Simulation summary

Q: What does r2SCAN meta-GGA give for Ba2Sn (Pnma)?
A: The shear elastic modulus is 11 GPa and the Young's modulus of elasticity is 29 GPa.